Within VASP (PBE), homoepitaxial growth of Pd on Pd(100) strained by +2%, at 430 K and a flux of 0.3 ML s⁻¹ is found to have a terrace migration barrier of 0.761 eV, a barrier for diffusion down a step of 0.899 eV, a log10 of the number of islands per cm² of 12.79, a seed-layer fraction not covered at 1 monolayers of 29.2 % and an atoms embedded in the seed layer by exchange of 0.0 %.

Within PBE, Pd/Rh(100) (T = 340 K, F = 0.001 ML/s) is found to have a terrace migration barrier of 0.725 eV.

Within PBE, Cu on Cu(100), at 300 K and 0.02 ML/s is found to have a terrace migration barrier of 0.553 eV.